Calculated properties

Sn$_3$Ge$_4$Si$_3$ (Cm, no. 8) by MACE-MPA-0 (machine-learned potential) → formation energy per atom 0.08 eV/atom
Li2SnWO6 (R3) by LDA (remark: doubtful: it includes the strain energy of another functional's geometry) → formation energy per atom -2.35 eV/atom
AlBN$_2$ (R3m, no. 160) by PBEsol (remark: doubtful: it includes the strain energy of another functional's geometry) → formation energy per atom -1.05 eV/atom
Sn$_2$OF$_5$ (C2/m, no. 12) by SevenNet-0 (machine-learned potential) → formation energy per atom -2.26 eV/atom
Sn$_2$HfGeO$_8$ (Pmmm, no. 47) by MACE-MPA-0 (machine-learned potential) → formation energy per atom -2.23 eV/atom
rock-salt vanadium monoxide by RPBE (remark: not the ground state; doubtful) → formation energy per atom -1.37 eV/atom [expt.: formation enthalpy -426.38 kJ/mol]
Ti$_2$ZrHfO$_8$ (P2/m, no. 10) by PBE → formation energy per atom -3.08 eV/atom
GePbCSn (Pmm2, no. 25) by PET-OMat-S (machine-learned potential) → formation energy per atom 0.77 eV/atom
B$_4$NPSb$_2$ (R3m, no. 160) by PBE → formation energy per atom 0.48 eV/atom
MnAg$_2$SiO$_5$ (P4/nmm, no. 129) by PBE+U → formation energy per atom -1.67 eV/atom
PdIrGe (P63/mmc) by PBE (remark: doubtful: it includes the strain energy of another functional's geometry) → formation energy per atom -0.05 eV/atom
Ga$_2$AsSb (P3m1, no. 156) by PET-OMat-S+D3(BJ) (machine-learned potential) → formation energy per atom -0.15 eV/atom